Calculated properties

Q: What does r2SCAN meta-GGA give for orthorhombic Zr4In2AlGa in Cmmm ((001) plane strained biaxially by +1%)?
A: The longest distance from Zr to its first shell of neighbours is 3.116 Å and the strain normal to the (001) plane is -0.585 %.

Q: What does r2SCAN meta-GGA give for orthorhombic ZrCoGe in Pnma (+1% uniaxial strain parallel to [010])?
A: The longest distance from Zr to its first shell of neighbours is 3.500 Å and the mean transverse strain is -0.313 %.

Task: estimate the HSE06 hybrid DFT result for monoclinic Mg2HfZrN4 in P2/m ((001) plane strained biaxially by +1%).
Answer: longest distance from Zr to its first shell of neighbours 2.218 Å and strain normal to the (001) plane -0.328 %

Q: What does r2SCAN meta-GGA give for monoclinic ZrNbCu2Sn4 in Cm (P = 8 GPa)?
A: The longest distance from Zr to its first shell of neighbours is 3.101 Å and the change in volume is -6.116 %.